Calculated properties

Within HSE06, Al_Ga-F complex near the a-Al₂O₃/a-InGaZnO₄ interface (6.3 Å into the amorphous InGaZnO4 from interface 1) (remark: one site in one model; includes a wider rearrangement of the stack; not checked against measurements) is found to have an Eb (positive if bound) vs. interstitial F 6.3 Å into amorphous InGaZnO₄, EF at the conduction band minimum of amorphous InGaZnO₄ of -0.36 eV.